Calculated properties

Crystal & Symmetry & System & Functional & Remark & Result & measured \\
\hline
AgH4WNTe4 & No. 82 & - & DD-RSH-CAM & - & onset energy of strong light absorption (abs. coeff. 10/μm) 1.420 eV; optical reflectivity at a wavelength of 589 nm 32.37 %; refractive index at 589 nm 2.931; extinction coefficient at 589 nm 1.372; refractive index at 193 nm 2.076; extinction coefficient at 193 nm 1.467 & - \\
rock-salt LaN & Fm-3m & at 3 GPa & HSE & - & theoretical Eg^dir 0.643 eV & - \\
Nb3W2Mo3 & No. 71 & (001) biaxial strain, ε = -1% & GGA-PBEsol & - & DOS near EF (about ±0.2 eV) 0.461 states/eV per atom; strain energy Es 4.273 meV atom⁻¹; average of the two in-plane principal stresses (tension taken as positive) -4.453 GPa & - \\
Fe2As2O7 & No. 14 & - & GGA-PBEsol & - & theoretical E_gap 0.00 eV & - \\
Y5TiZn6 & No. 71 & - & r2SCAN+D3(BJ)-ATM & - & formation enthalpy -0.33 eV atom⁻¹ & - \\
Nb3VSi2Sn2 & P-6m2 & - & GGA-PBEsol & doubtful & DOS near EF (about ±0.4 eV) 0.457 states/eV per atom & - \\
Zr2V3Mo2 & No. 166 & - & MACE-MPA-0 (machine-learned potential) & doubtful: it relaxed to a cell whose proportions differ from the given one's by over 8% & C44 47.27 GPa; polycrystalline Poisson's ratio ν (Hill average) 0.413; aggregate compressional wave velocity VP 5.108 km s⁻¹; isotropic aggregate VS 1.969 km s⁻¹; elastic Debye temperature θD 260.9 K & - \\
TiTa2Ge6 & No. 21 & +0.8% [001] uniaxial strain & BEEF-vdW & - & V/N 16.4 Å³/atom & - \\
Ta2W2Ir & No. 139 & - & HSE & - & DOS near EF (about ±0.2 eV) 0.583 states/eV per atom & - \\
Pb2HfNbO6 & No. 139 & - & r²SCAN & - & lattice parameter a 5.792 Å; unit-cell edge length c 8.197 Å; density ρ 9.444 g/cm³; mean nearest-neighbour distance 2.198 Å & - \\
KGaGeO4 & No. 82 & -3% strain along [110], no Poisson relaxation & HSE & - & theoretical Eg^dir 3.934 eV & - \\
Zr2PbP & P63/mmc & - & GGA-PBEsol & - & V/N 21.2 Å³/atom & - \\
anti-ThCr2Si2-type Gd2BiO2 & - & (001) biaxial strain, ε = +1% & HSE & - & total magnetic moment per atom 2.80 Bohr magnetons per atom & - \\
Sr2IrO4 & P4/mmm & - & HLE16 & - & total magnetic moment per atom 0.00 Bohr magnetons per atom & Sr2IrO4 (K2NiF4 type): saturation moment per atom = 0.02 μB (in a saturating field, weak ferromagnetism of canted antiferromagnet, isothermal magnetisation) \\
NbCo2Cu & No. 139 & at the lattice parameters of MoCo2Cu & HSE & - & DOS near EF (about ±0.2 eV) 0.369 states/eV per atom; spin polarization near the Fermi level -36.98 %; maximum site-projected spin moment 1.175 Bohr magnetons & - \\
K2CdSi & No. 63 & - & GGA-PBEsol & - & isotropic shear modulus μ (Hill approximation) 9.99 GPa; modulus of elasticity (Hill average) 25.28 GPa; polycrystalline Poisson's ratio ν (Hill average) 0.265; aggregate compressional wave velocity VP 3.326 km s⁻¹; isotropic aggregate VS 1.881 km s⁻¹; elastic Debye temperature θD 195.9 K & - \\